{"compound": "TaW3Se7Te", "space_group": "P3m1", "system": "substitutional Bi on the Te site (Bi_Te), 1/4 substitution", "method": "HSE", "density of states within about 0.4 eV of the Fermi level [states/eV per atom]": 0.147}
{"compound": "Mn2NiAl3", "space_group": "P4/mmm", "system": "(110) facet, d_slab = 7.8 Å", "method": "MACE-MPA-0 (machine-learned potential)", "surface energy [J/m2]": 1.73}
{"compound": "BaMgY2O5", "space_group": "Immm", "system": "(100) facet, d_slab = 7.5 Å", "method": "HSE", "electron affinity [eV]": 1.26}
{"compound": "TaW2MoP4", "space_group": "P-6m2", "method": "GGA-PBEsol", "density of states within about 0.4 eV of the Fermi level [states/eV per atom]": 0.394}
{"compound": "Sc6Sb5Te", "space_group": "C2/m", "method": "GGA-PBEsol", "density of states within about 0.4 eV of the Fermi level [states/eV per atom]": 0.283, "shear modulus (Hill average) [GPa]": 39.72, "Young's modulus (Hill average) [GPa]": 100.6, "Poisson's ratio (Hill average)": 0.266, "longitudinal speed of sound in a polycrystal [km/s]": 4.679, "transverse speed of sound in a polycrystal [km/s]": 2.641}
{"compound": "La6ZnGa5", "space_group": "Immm", "method": "PET-MAD-S 1.6 (machine-learned potential)", "volume [Å³/atom]": 26.9}
{"compound": "Y2ZrInC", "space_group": "P4/mmm", "method": "MVS", "density of states within about 0.4 eV of the Fermi level [states/eV per atom]": 0.401}
{"compound": "Ta4WMo5", "space_group": "P4/mmm", "system": "neutral Mo vacancy (site 1 of 3), 40-atom cell, from the pure elements", "method": "r²SCAN", "defect formation energy [eV]": 3.56}
{"compound": "Al10As3P5Sb2", "space_group": "Pm", "method": "AM05", "remark": "doubtful: it includes the strain energy of another functional's geometry", "energy of mixing from Al5As4Sb and Al5P4Sb in the R-3m structure [meV/atom]": 7.361}
{"compound": "Zr2Ni2Ag", "space_group": "P4/mbm", "system": "(100) facet, d_slab = 10.5 Å", "method": "r²SCAN", "mean distance to the nearest neighbour [Å]": 2.576, "distance between the film's outermost nuclei [Å]": 9.126, "shortest distance between two atoms [Å]": 2.481}
{"compound": "Ti5NbCN5", "space_group": "P3m1", "system": "neutral C-on-N antisite (site 1 of 5), 48-atom cell", "method": "GGA-PBEsol", "remark": "doubtful: the k-mesh, or the interpolation on it, may be too coarse", "density of states within about 0.4 eV of the Fermi level [states/eV per atom]": 0.358}
{"compound": "Sc6HfTi3N8", "space_group": "Cm", "method": "GAM", "remark": "doubtful: it includes the strain energy of another functional's geometry", "energy of mixing from Sc3Hf2N4 and Sc3Ti2N4 in the R-3m structure [meV/atom]": 2.389}